Computed values

Crystal  Symmetry  System  Method  Remark  Result
cubic TiV4W  F-43m, cubic  -  DFT (r2SCAN)  -  theoretical band-gap energy 0.00 eV
orthorhombic Tb2MgNi2Cd2  Cmmm, orthorhombic  -  DFT (r2SCAN)  -  modulus of rigidity 28 GPa; modulus of elasticity in tension 72 GPa
LuScO3  P63cm  -  hybrid DFT (HSE06)  -  theoretical Eg^dir 4.71 eV; theoretical energy gap including spin-orbit interaction 4.69 eV
orthorhombic In11VMo12O48  Cmmm, orthorhombic  -  r2SCAN+U  -  volume per atom 11.9 Å³ per atom
orthorhombic RbTl3O5  Pnma, orthorhombic  -  hybrid DFT (HSE06)  -  theoretical band-gap energy 1.16 eV
Co2FeGa  Fm-3m  (110) surface  RPBE  -  RPBE adsorption energy of H -0.63 eV; *CH3 adsorption energy ΔE from RPBE 0.57 eV; DFT-RPBE adsorption energy of atomic hydrogen minus that of CH3 -1.20 eV
monoclinic Lu2Hf2O7 (lutetium hafnate)  C2/m, monoclinic  F_i  the study of a defect (r2SCAN, against HSE06's band edges, with one trapped carrier's self-interaction removed)  -  formation energy of the defect with the Fermi level at mid-gap, under growth conditions that favour it 0.14 eV; interstitial E_f at EF = Eg/2 (elemental chemical potential) -3.10 eV
Zr6PtBi2  P-62m  (10-10) surface  the study of a molecule's splitting in DFT (r2SCAN, on a path from the gas that only a learned potential relaxed)  on (10−10)  ΔE‡_diss from H2S(g) (r²SCAN) 0.00 eV
orthorhombic KSbClF3  Pbca, orthorhombic  -  DFT (r2SCAN)  -  heat of formation -2.44 eV atom⁻¹
Mg2HgCdSe4  I-42m  -  r2SCAN+rVV10  -  volume per atom 27.3 Å³ per atom
(110)-oriented monoclinic Sc4N surface  C2/c, monoclinic  -  r2SCAN+rVV10  -  work function φ 3.32 eV
trigonal AcFeN2  P3_121, trigonal  -  r2SCAN+rVV10  -  theoretical band-gap energy 1.36 eV
tetragonal Y4AsSe3  I4/mmm, tetragonal  -  DFT (r2SCAN)  -  total magnetic moment per atom 0.00 μB per atom
monoclinic germanium phosphide  -  Si_i  r2SCAN+rVV10, against HSE06's band edges  -  donor energy level below the bottom of the conduction band 1.06 eV; depth ΔE of the deepest defect level from the closer of Ec and Ev 0.05 eV
cubic Sr4Ga6O12Te  I-43m, cubic  -  DFT (r2SCAN)  -  incompressibility 80 GPa
(111)-oriented orthorhombic Cu9Al27SbAs17Se18 surface  Pmm2, orthorhombic  -  DFT (r2SCAN)  may be polar  surface formation energy 0.83 J/m²
monoclinic Ba2NdV3O11  P2_1/c, monoclinic  -  hybrid DFT (HSE06)  -  density ρ 4.70 g cm⁻³; E_compound − E_competing phases 11 meV atom⁻¹
ScHfGe4  Amm2  -  DFT (r2SCAN)  -  volume per atom 18.1 Å³ per atom
monoclinic AgV3O8  P2_1/m, monoclinic  -  DFT (r2SCAN)  -  density ρ 4.32 g cm⁻³; E_compound − E_competing phases -10 meV atom⁻¹; cohesive energy 5.53 eV atom⁻¹
orthorhombic Rb2Zn3GeP4  C222, orthorhombic  -  hybrid DFT (HSE06)  -  theoretical Eg^dir 0.81 eV; theoretical energy gap including spin-orbit interaction 0.79 eV
tetragonal CaLaFeO4  I4mm, tetragonal  -  hybrid DFT (HSE06)  -  volume per atom 13.0 Å³ per atom
monoclinic InTaO3  C2/m, monoclinic  -  DFT (r2SCAN)  -  theoretical band-gap energy 2.03 eV
monoclinic CuInTeS  Cc, monoclinic  -  r2SCAN+rVV10  -  density ρ 5.61 g cm⁻³; E_compound − E_competing phases 24 meV atom⁻¹; cohesive energy 3.53 eV atom⁻¹
monoclinic Cu2CdGeTe2Se2  C2, monoclinic  -  the study of doping limits (r2SCAN, against HSE06's band edges)  -  n-type doping limit (E_CBM − EF) 0.20 eV; p-type doping limit above the VBM -0.02 eV